Calculated properties

Q: What does r2SCAN with spin–orbit coupling give for holes in HfGeTe4 in Cmc21 (remark: The undoped crystal's own electrons and holes change the coefficient by 10 μV/K or more up to 10¹⁸ per cm³ at 600 K and up to 10¹⁹ at 900 K, and the second set's often at heavier doping and lower temperature too. Those values hang on the gap, and on giving electrons and holes the same relaxation time. r2SCAN usually makes a gap too narrow. HSE06 gives these bands a gap of 0.64 eV)?
A: The thermopower S with 1e+18 carriers/cm³ at 300 K is 370 μV/K, the thermopower S with 1e+19 carriers/cm³ at 300 K is 187 μV/K, the thermopower S with 1e+20 carriers/cm³ at 300 K is 70 μV/K and the thermopower S with 1e+21 carriers/cm³ at 300 K is 34 μV/K.

Task: estimate the r2SCAN with spin–orbit coupling result for n-type conduction in Rb2PO3F in Pnma, no. 62.
Answer: thermopower S with 1e+18 carriers/cm³ at 300 K -401 μV/K, thermopower S with 1e+19 carriers/cm³ at 300 K -210 μV/K and thermopower S with 1e+20 carriers/cm³ at 300 K -66 μV/K

Q: What does HSE06 with spin–orbit coupling give for hole-type charge carriers in BeZnSe2 in Cm, no. 8?
A: The thermopower S with 1e+18 carriers/cm³ at 300 K is 432 μV/K, the thermopower S with 1e+19 carriers/cm³ at 300 K is 244 μV/K, the thermopower S with 1e+20 carriers/cm³ at 300 K is 110 μV/K and the thermopower S with 1e+21 carriers/cm³ at 300 K is 45 μV/K.

Q: What does r2SCAN with spin–orbit coupling give for n-type conduction in ordered BaHf0.25Ti0.75O3 in I4mm, no. 107?
A: The thermopower S with 1e+18 carriers/cm³ at 300 K is -522 μV/K, the thermopower S with 1e+19 carriers/cm³ at 300 K is -326 μV/K, the thermopower S with 1e+20 carriers/cm³ at 300 K is -150 μV/K and the thermopower S with 1e+21 carriers/cm³ at 300 K is -55 μV/K.

Q: What does r2SCAN with spin–orbit coupling give for n-type conduction in Sn3As4 in P-43m, no. 215 (remark: The undoped crystal's own electrons and holes change the coefficient by 10 μV/K or more up to 10¹⁸ per cm³ at 900 K, and the second set's often at heavier doping and lower temperature too. Those values hang on the gap, and on giving electrons and holes the same relaxation time. r2SCAN usually makes a gap too narrow. HSE06 gives these bands a gap of 1.09 eV)?
A: The thermopower S with 1e+18 carriers/cm³ at 300 K is -412 μV/K, the thermopower S with 1e+19 carriers/cm³ at 300 K is -234 μV/K, the thermopower S with 1e+20 carriers/cm³ at 300 K is -92 μV/K and the thermopower S with 1e+21 carriers/cm³ at 300 K is -36 μV/K.

Q: What does HSE06 with spin–orbit coupling give for electrons in Sr2AuN in Cmcm?
A: The thermopower S with 1e+18 carriers/cm³ at 300 K is -20 μV/K, the thermopower S with 1e+19 carriers/cm³ at 300 K is -100 μV/K, the thermopower S with 1e+20 carriers/cm³ at 300 K is -132 μV/K and the thermopower S with 1e+21 carriers/cm³ at 300 K is -8 μV/K.

Q: What does r2SCAN with spin–orbit coupling give for holes in K2PdBr4 in P4/mmm (remark: The undoped crystal's own electrons and holes change the coefficient by 10 μV/K or more up to 10¹⁸ per cm³ at 900 K, and the second set's often at heavier doping and lower temperature too. Those values hang on the gap, and on giving electrons and holes the same relaxation time. r2SCAN usually makes a gap too narrow. HSE06 gives these bands a gap of 2.42 eV)?
A: The thermopower S with 1e+18 carriers/cm³ at 300 K is 702 μV/K, the thermopower S with 1e+19 carriers/cm³ at 300 K is 504 μV/K, the thermopower S with 1e+20 carriers/cm³ at 300 K is 308 μV/K and the thermopower S with 1e+21 carriers/cm³ at 300 K is 128 μV/K.

Q: What does r2SCAN with spin–orbit coupling give for n-type conduction in Ga4La3Cl in I4/mcm, no. 140 (remark: The undoped crystal's own electrons and holes change the coefficient by 10 μV/K or more up to 10²¹ per cm³ at 300 K, up to 10²¹ at 600 K and up to 10²¹ at 900 K, and the second set's often at heavier doping and lower temperature too. Those values, of which some even have their sign reversed, hang on the overlap, and on giving electrons and holes the same relaxation time. r2SCAN can close a real gap. HSE06 gives these bands no gap)?
A: The thermopower S with 1e+18 carriers/cm³ at 300 K is -4 μV/K, the thermopower S with 1e+19 carriers/cm³ at 300 K is -4 μV/K, the thermopower S with 1e+20 carriers/cm³ at 300 K is -3 μV/K and the thermopower S with 1e+21 carriers/cm³ at 300 K is 0 μV/K.

Task: estimate the r2SCAN with spin–orbit coupling result for hole-type charge carriers in LiMgN2H18B3 in P63/m, no. 176.
Answer: thermopower S with 1e+18 carriers/cm³ at 300 K 680 μV/K, thermopower S with 1e+19 carriers/cm³ at 300 K 482 μV/K, thermopower S with 1e+20 carriers/cm³ at 300 K 291 μV/K and thermopower S with 1e+21 carriers/cm³ at 300 K 141 μV/K

Task: estimate the r2SCAN with spin–orbit coupling result for hole-type charge carriers in Bi4AgF13 in I-4, no. 82 (remark: The holes are so heavy that they may hop rather than move in bands, which the calculation assumes).
Answer: thermopower S with 1e+18 carriers/cm³ at 300 K 792 μV/K, thermopower S with 1e+19 carriers/cm³ at 300 K 593 μV/K, thermopower S with 1e+20 carriers/cm³ at 300 K 394 μV/K and thermopower S with 1e+21 carriers/cm³ at 300 K 189 μV/K

Task: estimate the r2SCAN with spin–orbit coupling result for hole-type charge carriers in langasite-type Zn3La3Ge2SbO14 (remark: The holes are so heavy that they may hop rather than move in bands, which the calculation assumes).
Answer: thermopower S with 1e+18 carriers/cm³ at 300 K 734 μV/K, thermopower S with 1e+19 carriers/cm³ at 300 K 536 μV/K, thermopower S with 1e+20 carriers/cm³ at 300 K 338 μV/K and thermopower S with 1e+21 carriers/cm³ at 300 K 149 μV/K

Task: estimate the r2SCAN with spin–orbit coupling result for n-type conduction in Bi2ZnCaSr in Cmc21, no. 36 (remark: The undoped crystal's own electrons and holes change the coefficient by 10 μV/K or more up to 10¹⁹ per cm³ at 300 K, up to 10²⁰ at 600 K and up to 10²⁰ at 900 K, and the second set's often at heavier doping and lower temperature too. Those values hang on the overlap, and on giving electrons and holes the same relaxation time. r2SCAN can close a real gap. HSE06 gives these bands no gap).
Answer: thermopower S with 1e+18 carriers/cm³ at 300 K -10 μV/K, thermopower S with 1e+19 carriers/cm³ at 300 K -17 μV/K, thermopower S with 1e+20 carriers/cm³ at 300 K -53 μV/K and thermopower S with 1e+21 carriers/cm³ at 300 K -16 μV/K